We ran r2SCAN on HSE06 geometries on molybdenum at the gallium position in GaN (charge +2, spin 1/2, about Cs symmetry, nucleus: Ga with 4 N at 1.92 to 2.01 Å, 3.26 Å from the atom with the most spin, mean of 2 alike) (remark: the isotropic part lacks core polarization; in a test radical the isotropic part was over 25% off the all-electron value) and found that its isotropic ⁶⁹Ga hyperfine coupling a is 84.4 MHz and its axial ⁶⁹Ga hyperfine coupling b (A∥ = a + 2b) is 5.32 MHz.